Calculated properties

[harmonic transition-state theory on RPBE//rev-vdW-DF2] reaction cyclo[C(CH3)(SiH3)CHCHCHCH]* → cyclo[C(CH3)(SiH2)CHCHCHCH]* + H* on Si-terminated HfSi(210) (axes b < c < a): log10 kf(200 °C) in s⁻¹ = 8.4, log10 kf(300 °C) in s⁻¹ = 9.1, log10 kf(400 °C) in s⁻¹ = 9.6, log10 of the reverse rate constant in s⁻¹ at 300 °C, per site at unit coverages = 12.6, log10 of the reactive sticking coefficient at 300 °C = -4.8
[r2SCAN+rVV10] hydroxylated monoclinic HfO2(-111), with 2.3 terminal OH and 2.3 bridging OH per nm², reaction O-Si(OEt)3* + H2O → O-Si(OH)(OEt)2* + EtOH (co-reactant's ligand exchange; following O-H* + Si(OEt)4 → O-Si(OEt)3* + EtOH; the grafted Si is bonded to two O of the surface), 1.31 nm² cell: zero-point vibrational energy (ZPVE) correction to the barrier height, measured from the adsorbed state = -0.10 eV, change in the transition-state energy on including ZPE, versus separated reactants = 0.02 eV, ΔE_ZPE of adsorption, prior to reaction = 0.12 eV
[TASK on r2SCAN geometries] P-4m2 InAlP2 with 6.8×10²⁰ Cd atoms/cm³ occupying 6.25% of the Al positions, ordered alloy, periodic array of neutral dopants, at the undoped r2SCAN lattice, no spin-orbit coupling (remark: the same calculation in HSE06 missed its lab check): optical (conductivity) effective mass of holes = 0.702 m0, unscreened plasma frequency = 1.16 eV
[LAK on r2SCAN geometries] ZnTe:Sb (F-43m, N_Sb = 5.6×10²⁰ cm⁻³, 3.12% of Te sites), periodic array of neutral dopants, at the undoped r2SCAN+rVV10 lattice, no spin-orbit coupling (remark: not checked against measurements): distance of EF below the VB edge = 0.135 eV, EC − EF = 2.167 eV
[DFT (r2SCAN)] amorphous Ga-Zn oxide (Ga:Zn = 5:1), O atom (bonded to 4 Ga at 1.87 to 2.20 Å), defect-free, quenched sample 4 (remark: such values missed their lab check; a learned potential made the glass; the sign means little, as η is near 1): NQCC C_Q for ¹⁷O = -3.05 MHz, ηQ = 0.99
[PBEsol on HSE06 geometries] rutile SnO2 in P42/mnm, Sb on Sn's site next to a vacancy of Sn, charge -2, spin 1/2, about C1 symmetry, nucleus: O with 2 Sn at 2.06 to 2.09 Å, with the most spin (remark: not fully relaxed): ¹⁷O Fermi contact term = -22.6 MHz, uniaxial hyperfine constant b of the oxygen-17 nucleus (A∥ = a + 2b) = -95.3 MHz, ¹⁷O nuclear quadrupole coupling e²Qq/h = -8.33 MHz, atomic spin population (Voronoi partitioning) = 0.660 electrons
[PBEsol on HSE06 geometries] Si (silicon), Pt-Se pair (Pt_Si–Se_Si), charge 0, spin 1, about C3v symmetry, nucleus: Si with 4 Si at 2.36 Å, 3.81 Å from the atom with the most spin, mean of 6 alike (remark: the ground state is unsure; a mean over unlike nuclei or directions; not a gapped ground state in this method; sensitive to the k-mesh): atomic spin population (Voronoi partitioning) = 0.027 electrons
[DFT (r2SCAN)] O vacancy near the interface between monoclinic ZrO2(001) and amorphous SiO2, ZrO2 on top, 3.5 Å into the monoclinic ZrO2 from interface 2, at a site bonded to 3 Zr (remark: one site in one model; a nearby site is lower; a lower state of another sort isn't counted; the same calculation in HSE06 missed its lab check): CTL (+1/0) relative to the m-ZrO2 VBM = 3.37 eV
[DFT (LDA)] wz-AlN:Sr,Sn with 8.33% Sr and 8.33% Sn as percentages of all cation sites, stress-free, one quasi-random Al40Sr4Sn4N48 cell, lowest unconstrained path found for polarization reversal in 48 formula units (remark: not checked against measurements): ferroelectric switching energy barrier = 73.5 meV per formula unit
[DFT (PBEsol)] Si diffusion along the Σ17 (530)[001] symmetric tilt grain boundary in bcc W (remark: the same calculation in r2SCAN missed its lab check; may depend on the cell's width): diffusion barrier of the Si_WV_W pair along [001] = 1.93 eV
[HSE06 (relaxed in HSE06)] interstitial hydrogen in amorphous indium tin zinc oxide (In:Sn:Zn = 1:1:1) (remark: a learned potential made the glass; not checked against measurements; the RPA puts such levels lower in energy): standard deviation across defect sites of the +1/-1 thermodynamic transition level (non-hydride configurations excluded at charge -1) = 0.25 eV
[LC-ωPBE-D3(BJ)/SMD//B3LYP-D4] the aqueous cleavage of the B-N bond of B(OH)2-NHBH2 (a cluster model of boron nitride) by water, 3 further explicit waters, in pure water, associative path (remark: this method missed its lab check; a structure keeps a stray imaginary mode): G_rel of the 1st intermediate (adduct, T = 25 °C, referenced to separated reactants) = 41.0 kJ mol⁻¹
[hybrid DFT (HSE06)] HfZrO4 (HZO) in Pc, no. 7, Al-N pair (Al_Hf–N_O), polar orthorhombic phase, Hf and Zr in alternate (001) planes, charge -1, spin 1/2, on the O site with 2 Hf and 1 Zr at a mean 2.11 Å, about C1 symmetry, nucleus: O with 2 Hf at 2.02 to 2.16 Å and 1 Zr at 2.16 Å, 2.69 Å from the atom with the most spin (remark: this charge is never the stable one): PAW-sphere p spin population of the atom = 0.035 electrons
[r2SCAN on HSE06 geometries] zinc-blende GaP in F-43m, P on Ga's site, charge -1, spin 1/2, about C3v symmetry, nucleus: P with 3 Ga at 2.32 Å, 3.2 Å from the atom with the most spin: atomic spin population (Voronoi partitioning) = 0.026 electrons
[r2SCAN molecular dynamics] (100) face of Si0.5Ge0.5 with a dimer reconstruction of 2×1 periodicity and one chemisorbed chlorine per dimer atom, one impact of a neutral 25 eV Xe atom, incident along the normal, on a line that passes 0.53 Å from Cl 2.0 Å above the top and 1.22 Å from Ge at the top, slab at 0 K (remark: not checked against measurements; a longer run might end differently; the slab is thin for this impact; one trajectory, not a mean): number of original slab bonds still broken between the remaining atoms after relaxation = 4, number of new slab bonds among the atoms that stay, after relaxing = 8
[RPBE] BaTiO3 (barium titanate) in P4mm, no. 99, tetragonal perovskite structure, in shear on (010) along [101], other stresses relaxed (remark: in r2SCAN the structure is unstable, or nearly so, even before it's strained; the structure may change to another form before the highest stress): true shear stress τ at γ = 9.6% = 3.90 GPa, true shear stress τ at γ = 10.5% = 3.98 GPa, true shear stress τ at γ = 11.4% = 4.13 GPa, true shear stress τ at γ = 12.2% = 4.31 GPa, true shear stress τ at γ = 13.1% = 4.50 GPa, true shear stress τ at γ = 14% = 4.71 GPa
[ωB97X-D3(BJ)] the gas-phase ligand exchange Pt(CH3)3Cp + GeH4 → PtH(CH3)2Cp + GeH3CH3: length of the reacting Pt–C bond in the first reactant = 2.05 Å, Mayer bond order of the reacting Pt-C bond in the first reactant = 0.94, Hirshfeld charge of Pt in the first reactant = 0.49 e, d(Ge–H) of the reacting bond in the second reactant = 1.53 Å, Ge-H Mayer BO (reacting bond, reactant 2) = 0.96, Hirshfeld charge at the Ge center of the second reactant = 0.24 e
[G₀W₀@r2SCAN + r2SCAN relaxation energies] zinc blende boron phosphide in F-43m, no. 216, substitutional Br impurity at the P site (Br_P) (remark: not converged with the cell's size; not checked against measurements): (2+/+) level relative to the valence band maximum = 1.00 eV, (+/0) level relative to the valence band maximum = 1.68 eV
[a collision-limit estimate on ωB97M-V//PBE0-D3(BJ)] gas-phase reaction BF3(py) → BF3 + pyridine, py: pyridine (remark: not checked against measurements): upper-bound log10 k(p→∞) at 200 °C, with k in s⁻¹ = 7.2, upper-bound log10 k(p→∞) at 300 °C, with k in s⁻¹ = 9.1, upper-bound log10 k(p→∞) at 400 °C, with k in s⁻¹ = 10.4
[LC-ωPBE-D3(BJ)/SMD//B3LYP-D4] aqueous-phase Si–N bond scission by F⁻/NH4⁺ in the SiN_x model cluster SiH(OH)2-NHSiH3, 3 further explicit waters, etchant at 1 mol/L, its parts already together, associative path (remark: this method missed its lab check; the change with temperature is unreliable; ωB97M-V's Si-N barriers are far below those from measured etch rates): log10 of the Eyring rate constant per bond (s⁻¹) at 80 °C and 1 M preassociated etchant = 2.5
[r2SCAN+rVV10] clean (111) facet of Cu2O, etch step SOCl2(g) → Cl (on 1 Cu) + SOCl (on 3 Cu), with the surface's Cu-Cu and Cu-Cu formed, and Cu-Cu, Cu-Cu, Cu-Cu and Cu-Cu parted (SOCl2 breaking its S-Cl bond), 1.24 nm² cell (remark: not checked against measurements; no saddle was found; the surface is metastable, as it has a lower form): activation energy relative to the start of the reaction path = 0.00 eV
[DLPNO-CCSD(T)/CBS//B3LYP-D4 plus ωB97M-V/SMD solvation] OH⁻ attack on cluster-modeled low-k organosilicate (Si(OH)3-CH3) in water with Si-C bond rupture, 1 further explicit water, etchant at 1 mol/L, associative path (remark: this method missed its lab check; with so few waters the separated reactants lie too high, so the etchant seems too reactive): Gibbs free energy of association of the separated reactants into the reactant complex at 25 °C = -17.1 kJ mol⁻¹, activation free energy ΔG‡ from the isolated reactants to TS1 at 25 °C (H transfer with formation of the Si-O bond) = 34.2 kJ mol⁻¹, Gibbs free energy of the intermediate (adduct) relative to the separated reactants at 25 °C = 8.1 kJ mol⁻¹, Gibbs energy at 25 °C of the second activated complex (Si–C bond scission and 2 hydrogen transfers) taking the separated reactants as zero = 96.5 kJ mol⁻¹, product-complex free energy at 25 °C, referenced to the free reactants = -118.1 kJ mol⁻¹
[DFT (r2SCAN)] Rh (rhodium) in Fm-3m, no. 225, in tension along [211], other stresses relaxed (remark: run without spin, though a magnetic state lies lower at the highest stress; past the first instability in r2SCAN): stored elastic energy at 10% elongation = 135.9 meV per atom, stored elastic energy at 12.5% elongation = 193.7 meV per atom, stored elastic energy at 15% elongation = 253.2 meV per atom, stored elastic energy at 17.5% elongation = 311.2 meV per atom
[DFT (r2SCAN)] cubic calcium fluoride, O-O pair (O_F–O_F), charge +2, Cs but nearly C2v symmetry, atom: one of the defect's two O, with 1 O and 2 Ca as neighbours: highest single-atom vibrational wavenumber with all other atoms frozen = 1069 cm⁻¹, Einstein-oscillator wavenumber ν̃_E for one atom vibrating along its second-stiffest axis in an otherwise rigid lattice = 345 cm⁻¹, Einstein-oscillator wavenumber ν̃_E for one atom vibrating along its axis of smallest force constant in an otherwise rigid lattice = 116 cm⁻¹
[rev-vdW-DF2] atomic H adsorbed on Si-terminated Mo3Si(110) precovered with 5.9 I per nm², 1.35 nm² cell (remark: this method missed its lab check on clean surfaces): formation energy referenced to gas-phase H2 = -0.05 eV, adsorption energy penalty vs. the clean surface (positive = weaker binding) = 0.04 eV
[ωB97X-D3(BJ)] the gas-phase protolysis ScH2Cl + H2 → ScH3 + HCl: reaction entropy change ΔS at 298 K and a pressure of 1 bar = 9.2 J/(mol K), ΔZPE_rxn = -0.1 kJ mol⁻¹
[DFT (r2SCAN)] Ru (ruthenium) in Fm-3m, no. 225, under a constant hydrostatic pressure of 8 GPa, in tension along [111], other stresses relaxed, stress and strain counted from the hydrostatic state (remark: past the first instability in r2SCAN): H(ε = 20%) − H(ε = 0) in tension = 654.9 meV per atom, H(ε = 22.5%) − H(ε = 0) in tension = 768.8 meV per atom, H(ε = 25%) − H(ε = 0) in tension = 879.7 meV per atom
[hybrid DFT (HSE06)] 4H-silicon carbide, Be-N pair (Be_Si–N_C), in its lowest form at each charge (remark: not checked against measurements): minimum principal component of the elastic dipole tensor for q = 0 (positive = expansive) = -8.3 eV, intermediate principal elastic dipole component, charge 0 (sign convention: positive = expansive) = -4.0 eV, elastic dipole tensor, max. principal value (q = 0, > 0 for expansion) = -3.0 eV
[DFT (r2SCAN)] alpha-quartz silica, Zr-K pair (Zr_Si–K_i), in its lowest form at each charge (remark: depends on the cell's size; not checked against measurements): relaxation volume at charge +1, Fermi level at the top of the valence band = 49.4 Å³, defect relaxation volume in charge state +1 at EF = E_CBM = 64.3 Å³, ∂E^f/∂ε_biax, (001) plane, tensile ε > 0, q = +1, EF = VBM = -221 meV/%, lowest slope of formation energy vs. tensile strain among defect orientations, uniaxial stress along [100], charge +1, Fermi level at the valence band maximum = -138 meV/%, strain coefficient of the formation energy (tension positive) for uniaxial loading along [100] with free lateral relaxation, most positive over orientations, charge +1, Fermi level at EV = -5 meV/%
[rev-vdW-DF2] CoSi2(110) slab with one Nb atom substituted at the Co site 3.8 Å below its Co/Si-terminated surface (remark: metastable, as the impurity lies lower away from the site): perpendicular height of niobium measured from the outermost atoms of the clean surface = -3.19 Å, off-site displacement of Nb = 0.60 Å, d_min(Nb–Si) = 2.52 Å, Nb Bader charge = 0.67 e, Δr_max (host atoms) = 0.84 Å
[LAK on r2SCAN geometries] non-crystalline In-Ga oxide of metal composition In:Ga = 1:5, Ga atom (bonded to 5 O; to 4 O without the defect; 2.54 Å from the defect) at interstitial H (charge -1; as a hydroxyl; nearest metals Ga at 2.3 Å, Ga at 2.5 Å, Ga at 2.6 Å, Ga at 2.7 Å and Ga at 2.9 Å) (remark: such values missed their lab check; a learned potential made the glass; metals trap two of the electrons, and in HSE06 such forms are almost never as stable as charge +1; includes a lasting rearrangement of the glass): quadrupole interaction constant C_Q of the ⁷¹Ga nucleus = 15.7 MHz
[transition-state theory on RPBE-D3(0) on r2SCAN+rVV10 geometries] one B atom on free-standing monolayer 1H-MoS2 with two S vacancies, one in each face and as close as they can be (remark: not checked against measurements; bonds of the sheet break open; only between two bound sites, not for getting free; leaving the opening costs more; rough, by a factor of ten or more; no tunnelling): log_10[k(25 °C)/s⁻¹] for crossing the sheet-penetration barrier from the site where it lands = 1.0, log_10[k(400 °C)/s⁻¹] for crossing the sheet-penetration barrier from the site where it lands = 7.7